gaseous GeCl(OEt), name: chloro(ethoxo)germanium by binary-encounter-Bethe (BEB) theory on G0W0 levels//ωB97X-D3(BJ) (remark: not checked against measurements) => total electron-impact ionization cross section at 12 eV 0.429 Å², total electron-impact ionization cross section at 15 eV 2.14 Å², total electron-impact ionization cross section at 20 eV 5.48 Å², total electron-impact ionization cross section at 30 eV 10.1 Å², total electron-impact ionization cross section at 50 eV 13.8 Å², total electron-impact ionization cross section at 70 eV 14.5 Å²
Ni(CH2CHCH2)Cp adsorbed on Ni-terminated δ-Ni2Si(100) (axes b < a < c) precovered with 4.8 I per nm², 1.05 nm² cell by r2SCAN+rVV10//rev-vdW-DF2 (remark: the same calculation in rev-vdW-DF2 missed its lab check on clean surfaces) => formation energy (against Ni(CH2CHCH2)Cp(g)) -0.99 eV
non-crystalline In–Ga–Zn oxide with [In]:[Ga]:[Zn] = 1:4:1, metal with a share of the trapped electrons at an O vacancy holding one H (charge -1; with two electrons trapped on metals) by r2SCAN ΔSCF (remark: not checked against measurements; a learned potential made the glass; without the cell's charged background, about 0.2 eV higher per unit of positive charge; some sites may ionize in a larger cell; some sites include a lasting rearrangement of the glass; most sites are probably less stable than at charge +1) => core-level Zn 2p binding-energy shift (relative to its element's mean in the defect-free film, highest of 4 sites where that is Zn) 0.40 eV
elementary step CH3C(CH)C(CH)CH3* → CH3C(C)C(CH)CH3* + H* at the Al/Ru-terminated (110) surface of RuAl by RPBE//rev-vdW-DF2 (remark: not checked against measurements) => reaction energy (each species adsorbed separately) -0.43 eV
a-InGaZnO4 terminated by OH at an areal density of 6.9 nm⁻², band of the Ga-O stretch of OH bonded to Ga (one mode per cell) at the reacting site before the step O-SiH2(NHtBu)* + H2O → O-SiH2(OH)* + tBuNH2 (earlier: SiH2(NHtBu)2 binds at O-H and loses NHtBu as tBuNH2), 1.2 nm² cell by r2SCAN+rVV10 (remark: one small patch, and a learned potential made the glass) => mean length of the stretching bonds 1.822 Å, Cartesian force constant between the bond's two atoms (along the bond) 16.5 eV/Å²
amorphous In-Ga-Zn oxide (In:Ga:Zn = 2:3:1), In atom (neighbours O at 2.01, 2.15, 2.16, 2.19, 2.35 and 2.37 Å; nearest metal In at 3.01 Å), defect-free, quenched sample 6 by HSE06 ΔSCF on r2SCAN geometries (remark: not checked against measurements; a learned potential made the glass) => core-level In 3d binding-energy shift (relative to its element's mean in the defect-free film) 0.03 eV
Al2Au (Fm-3m), unsupported Ø 1.17 nm nanowire with [100] axial orientation, made, 36 atoms per repeat, as Al24Au12, 300 K, current along the wire by PBEsol on rescaled r2SCAN geometries (remark: not checked against measurements; partly reconstructed from the ideal cut) => ballistic conductance 7.72 G₀, ballistic conductance per cross-sectional area 0.554 ×10¹⁵ S/m², ratio to the bulk's ballistic conductance per area 0.746, ratio to the bulk's conductivity (at the same constant relaxation time) 0.262
N-incorporated SiO2 on the polar surfaces of 4H-SiC, N atom (bonded to 3 Si at 1.77 to 1.82 Å; 2.9 Å from the defect's centre; 0.9 Å into the 4H-SiC from the interface at the C face (000-1) of 4H-SiC) at interstitial H (charge -1; 0.2 Å into the amorphous SiO2 from the interface at the C face (000-1) of 4H-SiC) in a stack by r2SCAN ΔSCF on HSE06 geometries (remark: atoms' shifts narrowly missed their lab check; one small model of the interface; atoms move off their sites) => core-level N 1s binding energy (from the valence band maximum of 4H-SiC, calibrated to one measured line) 396.28 eV